First-principles data

RuCuZn6 (No. 65) was studied in r2SCAN meta-GGA, where its colour parameter L* equals 76, its color coordinate a* equals 5, its CIELAB b* equals -1 and its chroma (C*_ab) equals 5.

Within r2SCAN meta-GGA, ScNbMo4 (F-43m) (remark: metallic, and in good metals electrons carry most of the heat) is found to have a B/G of 2.96, a P-wave velocity V_P of 5.93 km s⁻¹, a sound velocity v_T (shear mode) of 2.86 km s⁻¹, an average acoustic velocity of 3.22 km s⁻¹, a θ_D of 369 K and a minimum phonon thermal conductivity of 0.96 W m⁻¹ K⁻¹.